Simulation summary

Formula; Symmetry; Case; Theory; Result; expt.
VMoBr₆; P3̄1m, trigonal; -; r2SCAN+rVV10; calculated E_gap 0.00 eV; -
zircon (ZrSiO₄); -; -1.5% uniaxial strain along [110]; r2SCAN; static k value 12.3; unstrained ZrSiO4 (zircon, I41/amd): static permittivity 12 (293 K)